Simulation summary

- Mn15SnO24 (R-3): r2SCAN+U electrons per atom (filled shells, O 2p) 5.1, band centre from the Fermi level (filled shells, O 2p) -4.62 eV
- CaSiTeO6 (P312): r²SCAN electrons per atom (filled shells, Si 3p) 0.8, band centre from the valence band top (filled shells, Si 3p) -4.36 eV, electrons per atom (filled shells, Te 5s) 0.7, band centre from the valence band top (filled shells, Te 5s) -9.19 eV, electrons per atom (filled shells, Te 5p) 1.3, band centre from the valence band top (filled shells, Te 5p) -5.00 eV
- TlYGeBr6 (P312): r2SCAN+rVV10 electrons per atom (filled shells, Tl 6s) 2.0, band centre from the valence band top (filled shells, Tl 6s) -3.66 eV, electrons per atom (filled shells, Tl 6p) 0.8, electrons per atom (filled shells, Y 4d) 1.7, electrons per atom (filled shells, Ge 4s) 2.0, band centre from the valence band top (filled shells, Ge 4s) -6.01 eV
- shimazakiite-4O (Ca2B2O5): r²SCAN electrons per atom (filled shells, B 2p) 1.1, band centre from the valence band top (filled shells, B 2p) -4.17 eV, electrons per atom (filled shells, O 2p) 5.1, band centre from the valence band top (filled shells, O 2p) -2.41 eV
- BaPdGa2Ge (I4mm): r²SCAN electrons per atom (filled shells, Ga 4p) 2.1, band centre from the Fermi level (filled shells, Ga 4p) -3.24 eV, electrons per atom (filled shells, Ge 4s) 1.5, band centre from the Fermi level (filled shells, Ge 4s) -8.16 eV, electrons per atom (filled shells, Ge 4p) 3.1, band centre from the Fermi level (filled shells, Ge 4p) -2.64 eV
- Ta2Rh5Pt (Pbam): r²SCAN electrons per atom (filled shells, Ta 5d) 3.7, band centre from the Fermi level (filled shells, Ta 5d) -3.58 eV, electrons per atom (filled shells, Rh 4d) 8.2, band centre from the Fermi level (filled shells, Rh 4d) -3.15 eV, electrons per atom (filled shells, Pt 5d) 8.8, band centre from the Fermi level (filled shells, Pt 5d) -4.28 eV
- Ag2MnPuO6 (P-1): r2SCAN+U electrons per atom (filled shells, Ag 4d) 9.8, band centre from the valence band top (filled shells, Ag 4d) -1.85 eV, electrons per atom (filled shells, Mn 3d) 4.9, band centre from the valence band top (filled shells, Mn 3d) -3.80 eV, electrons per atom (filled shells, Pu 6d) 1.7, band centre from the valence band top (filled shells, Pu 6d) -4.51 eV
- La6RuRh (R-3): r²SCAN electrons per atom (filled shells, La 5d) 2.1, band centre from the Fermi level (filled shells, La 5d) -1.48 eV, electrons per atom (filled shells, La 4f) 0.1, band centre from the Fermi level (filled shells, La 4f) -1.74 eV, electrons per atom (filled shells, Ru 4d) 7.4, band centre from the Fermi level (filled shells, Ru 4d) -2.32 eV
- BaPt2Ga2 (P4/nmm): r²SCAN electrons per atom (filled shells, Ga 4p) 2.2, band centre from the Fermi level (filled shells, Ga 4p) -3.34 eV
- Ag3Au2Ga (Pmm2): r²SCAN electrons per atom (filled shells, Ag 4d) 9.8, band centre from the Fermi level (filled shells, Ag 4d) -4.91 eV, electrons per atom (filled shells, Au 5d) 9.7, band centre from the Fermi level (filled shells, Au 5d) -4.50 eV, electrons per atom (filled shells, Ga 4s) 1.4, band centre from the Fermi level (filled shells, Ga 4s) -6.45 eV
- Ti3O5 (C2/m): r2SCAN+U electrons per atom (filled shells, Ti 3d) 2.1, band centre from the valence band top (filled shells, Ti 3d) -4.50 eV, electrons per atom (filled shells, O 2p) 5.0, band centre from the valence band top (filled shells, O 2p) -5.24 eV
- YIrAsO (P4/nmm): r²SCAN electrons per atom (filled shells, Y 4d) 1.4, band centre from the Fermi level (filled shells, Y 4d) -5.14 eV, electrons per atom (filled shells, Ir 5d) 7.9, band centre from the Fermi level (filled shells, Ir 5d) -3.96 eV, electrons per atom (filled shells, As 4s) 1.6, band centre from the Fermi level (filled shells, As 4s) -12.67 eV
- Sr2YRuO6 (P21/c): r²SCAN electrons per atom (filled shells, Y 4d) 1.3, band centre from the valence band top (filled shells, Y 4d) -3.03 eV, electrons per atom (filled shells, Ru 4d) 5.5, band centre from the valence band top (filled shells, Ru 4d) -4.18 eV, electrons per atom (filled shells, O 2p) 5.0, band centre from the valence band top (filled shells, O 2p) -2.51 eV
- La3Au8In3 (Immm): r²SCAN electrons per atom (filled shells, La 5d) 2.1, band centre from the Fermi level (filled shells, La 5d) -2.77 eV, electrons per atom (filled shells, La 4f) 0.2, band centre from the Fermi level (filled shells, La 4f) -2.10 eV, electrons per atom (filled shells, Au 5d) 9.6, band centre from the Fermi level (filled shells, Au 5d) -4.71 eV
- Sc2MnGa5 (I4/mmm): r²SCAN electrons per atom (filled shells, Sc 3d) 2.1, band centre from the Fermi level (filled shells, Sc 3d) -2.11 eV, electrons per atom (filled shells, Mn 3d) 5.5, band centre from the Fermi level (filled shells, Mn 3d) -3.49 eV, electrons per atom (filled shells, Ga 4s) 1.1, band centre from the Fermi level (filled shells, Ga 4s) -6.50 eV
- BaCo(CO3)2 (P-1): r2SCAN+U electrons per atom (filled shells, O 2p) 4.9, band centre from the valence band top (filled shells, O 2p) -3.72 eV
- C2H7AgN6O (P21/c): r2SCAN+rVV10 electrons per atom (filled shells, N 2p) 3.4, band centre from the valence band top (filled shells, N 2p) -5.23 eV, electrons per atom (filled shells, H 1s) 0.5, band centre from the valence band top (filled shells, H 1s) -6.60 eV
- K4Si(P2S6)2 (C2/c): r2SCAN+rVV10 electrons per atom (filled shells, K 3p) 6.0, band centre from the valence band top (filled shells, K 3p) -12.69 eV, electrons per atom (filled shells, Si 3p) 2.2, electrons per atom (filled shells, P 3p) 2.9, electrons per atom (filled shells, S 3p) 4.6, band centre from the valence band top (filled shells, S 3p) -2.15 eV
- La2Co3PdAs4 (P-4m2): r²SCAN electrons per atom (filled shells, La 5d) 2.3, electrons per atom (filled shells, La 4f) 0.2, band centre from the Fermi level (filled shells, La 4f) -1.89 eV, electrons per atom (filled shells, Co 3d) 7.9, band centre from the Fermi level (filled shells, Co 3d) -1.84 eV, electrons per atom (filled shells, Pd 4d) 9.3
- Cu2ZrSe3 (C2/m): r²SCAN electrons per atom (filled shells, Cu 3d) 9.7, band centre from the valence band top (filled shells, Cu 3d) -2.40 eV, electrons per atom (filled shells, Zr 4d) 2.8, electrons per atom (filled shells, Se 4p) 4.7, band centre from the valence band top (filled shells, Se 4p) -3.33 eV
- U3Ga5 (Cmcm): r²SCAN electrons per atom (filled shells, Ga 4p) 1.9, band centre from the Fermi level (filled shells, Ga 4p) -2.42 eV
- Sr7Al4Sn9 (Fmm2): r²SCAN electrons per atom (filled shells, Al 3p) 2.4, band centre from the Fermi level (filled shells, Al 3p) -3.39 eV, electrons per atom (filled shells, Sn 5s) 1.5, band centre from the Fermi level (filled shells, Sn 5s) -7.48 eV, electrons per atom (filled shells, Sn 5p) 3.3, band centre from the Fermi level (filled shells, Sn 5p) -2.44 eV
- La8GeSb5 (I-4): r2SCAN+rVV10 electrons per atom (filled shells, Ge 4p) 3.0, band centre from the Fermi level (filled shells, Ge 4p) -1.59 eV, electrons per atom (filled shells, Sb 5s) 1.5, band centre from the Fermi level (filled shells, Sb 5s) -9.28 eV, electrons per atom (filled shells, Sb 5p) 3.6, band centre from the Fermi level (filled shells, Sb 5p) -2.56 eV
- BaAg5In7 (Imm2): r²SCAN electrons per atom (filled shells, Ba 5p) 5.9, band centre from the Fermi level (filled shells, Ba 5p) -13.81 eV, electrons per atom (filled shells, Ag 4d) 9.8, band centre from the Fermi level (filled shells, Ag 4d) -5.22 eV, electrons per atom (filled shells, In 5s) 1.3, band centre from the Fermi level (filled shells, In 5s) -5.40 eV
- AgInF4 (P21/c): r²SCAN electrons per atom (filled shells, Ag 4d) 9.9, band centre from the valence band top (filled shells, Ag 4d) -1.12 eV, electrons per atom (filled shells, In 5s) 0.4, band centre from the valence band top (filled shells, In 5s) -7.16 eV, electrons per atom (filled shells, In 5p) 0.5, band centre from the valence band top (filled shells, In 5p) -5.51 eV
- C3H8CoN2O6 (P212121): r2SCAN+U+rVV10 electrons per atom (filled shells, C 2p) 1.9, band centre from the valence band top (filled shells, C 2p) -6.61 eV, electrons per atom (filled shells, O 2p) 4.8, band centre from the valence band top (filled shells, O 2p) -3.85 eV
- ZnCrO(PO4) (C2/c): r2SCAN+U electrons per atom (filled shells, O 2p) 5.1, band centre from the valence band top (filled shells, O 2p) -4.46 eV
- Cs2PbZn2Te4 (C2/m): r2SCAN+rVV10 electrons per atom (filled shells, Cs 5p) 6.0, band centre from the valence band top (filled shells, Cs 5p) -8.86 eV, electrons per atom (filled shells, Pb 6s) 2.0, band centre from the valence band top (filled shells, Pb 6s) -7.23 eV, electrons per atom (filled shells, Pb 6p) 1.8, electrons per atom (filled shells, Zn 3d) 10
- Zr6IrAs2 (P-62m): r²SCAN electrons per atom (filled shells, As 4p) 3.8, band centre from the Fermi level (filled shells, As 4p) -3.80 eV
- Sr2NbWO6 (Fm-3m): r2SCAN+U electrons per atom (filled shells, Nb 4d) 2.7, band centre from the valence band top (filled shells, Nb 4d) -6.34 eV, electrons per atom (filled shells, W 5d) 3.9, band centre from the valence band top (filled shells, W 5d) -4.00 eV, electrons per atom (filled shells, O 2p) 5.1, band centre from the valence band top (filled shells, O 2p) -5.25 eV
- HfCoRu2B (P4/mmm): r²SCAN electrons per atom (filled shells, B 2p) 2.5, band centre from the Fermi level (filled shells, B 2p) -4.57 eV
- Ba2RuPtP (P4/nmm): r2SCAN+rVV10 electrons per atom (filled shells, P 3p) 3.8, band centre from the Fermi level (filled shells, P 3p) -4.30 eV